First-principles data

crystal; space group; case; functional; remark; result
Hf₂Ga₂Al; Fdd2, no. 43; -; DFT (PBEsol); -; density of states within about 0.4 eV of the Fermi energy 0.493 states/eV per atom
Hf₅Si₃; P-31m, no. 162; Sr_Hf center (15-fold site), 1 in 30; hybrid DFT (HSE06); -; density of states within about 0.4 eV of the Fermi energy 0.368 states/eV per atom
gray antimony (Sb); -; -; hybrid DFT (HSE06); doubtful; density of states within about 0.4 eV of the Fermi energy 0.107 states/eV per atom
Pd₉Au₂Ag; P4/mmm, no. 123; neutral V_Pd center (site 4 of 4), 24-atom cell; hybrid DFT (HSE06); -; density of states within about 0.4 eV of the Fermi energy 0.725 states/eV per atom
Hf₃Ni₂Ge₃; Cmcm, no. 63; Zr_Hf center (9-fold site), 16.7% Zr; HSEsol; -; density of states within about 0.4 eV of the Fermi energy 0.362 states/eV per atom
Ca₃Au₄Sn; R-3m, no. 166; neutral V_Ca center (14-fold site), 32-atom cell; rev-vdW-DF2; -; density of states within about 0.4 eV of the Fermi energy 0.378 states/eV per atom
Pd₃Au₈; C2/m, no. 12; -; r2SCAN+D3(BJ)-ATM; -; density of states within about 0.4 eV of the Fermi energy 0.297 states/eV per atom
Pd₂Ge; P31m, no. 157; In_Ge center (site 1 of 2), 1 in 9; TM; -; density of states within about 0.4 eV of the Fermi energy 0.282 states/eV per atom
Hf6GeAs2; P31m; -; mBEEF; -; density of states within about 0.4 eV of the Fermi energy 0.447 states/eV per atom
TiMoS₄; P-6m2, no. 187; Hf_Ti center, 1 in 4; GFN1-xTB (tight binding); doubtful: it relaxed to a cell whose proportions differ from the given one's by over 8%; density of states within about 0.4 eV of the Fermi energy 0.470 states/eV per atom
Cs2IrClBr5; I4mm; Sb substituting for Ir, 1 in 4; r2SCAN+rVV10; -; "density of states within about 0.4 eV of the Fermi energy 0.503 states/eV per atom; spin polarisation in the vicinity of the Fermi level -34.90 %; M_tot per cell 2.019 μB; maximum site-projected spin moment 0.404 μB"
Hf₃TiN₄; C2/m, no. 12; B_N center (site 1 of 5), 1 in 24; hybrid DFT (HSE06); -; density of states within about 0.4 eV of the Fermi energy 0.282 states/eV per atom
Ba2ZnAl7; P-4m2; neutral Al interstitial, 40-atom cell; BLYP; -; density of states within about 0.4 eV of the Fermi energy 0.297 states/eV per atom
Co₂HfSi₂; I4/mmm, no. 139; Ca_Hf center, 1 in 5; DFT (PBEsol); -; density of states within about 0.4 eV of the Fermi energy 0.546 states/eV per atom
CuHf2Bi3; P-4m2; -; DFT (PBEsol); -; density of states within about 0.4 eV of the Fermi energy 0.580 states/eV per atom
Ta₂CrSe₄Te₂; P3m1, no. 156; -; SCAN+rVV10; "not the ground state; doubtful"; density of states within about 0.4 eV of the Fermi energy 0.623 states/eV per atom
YZnGa₅; P4/mmm, no. 123; Sn_Ga center (11-fold site), 1 in 20; r2SCAN+SOC; -; density of states within about 0.4 eV of the Fermi energy 0.343 states/eV per atom
BaZn₂GeSi; I4mm, no. 107; neutral V_Ge center, 25-atom cell; DFT (PBEsol); -; density of states within about 0.4 eV of the Fermi energy 0.267 states/eV per atom
Sr₅In₃; Fmmm, no. 69; Cd_In center (site 1 of 3), 1 in 12; hybrid DFT (HSE06); -; density of states within about 0.4 eV of the Fermi energy 0.831 states/eV per atom
Ba6Os2N6O; R-3; neutral H interstitial, 30-atom cell; DFT (r2SCAN); -; "density of states within about 0.4 eV of the Fermi energy 0.303 states/eV per atom; spin polarisation in the vicinity of the Fermi level 70.38 %; M_tot per cell 5 μB; maximum site-projected spin moment 0.467 μB"
PtPd₃Te₈; C2/m, no. 12; neutral Pt_Pd center (site 2 of 2), 36-atom cell; DFT (PBEsol); -; density of states within about 0.4 eV of the Fermi energy 0.438 states/eV per atom
CuAuO₂; P6₃/mmc, no. 194; S_O center, 1 in 16; DFT (PBEsol); -; "density of states within about 0.4 eV of the Fermi energy 0.721 states/eV per atom; spin polarisation in the vicinity of the Fermi level 2.34 %; M_tot per cell 5.122 μB; maximum site-projected spin moment 0.538 μB"
MgPt₃; Cmmm, no. 65; Ag_Pt center (next to 4 Mg and 8 Pt), 8.33% Ag; HISS; -; density of states within about 0.4 eV of the Fermi energy 0.436 states/eV per atom
Y₄SnC₂Bi; P-6m2, no. 187; neutral V_Y center (site 2 of 2), 32-atom cell; hybrid DFT (HSE06); doubtful; density of states within about 0.4 eV of the Fermi energy 0.315 states/eV per atom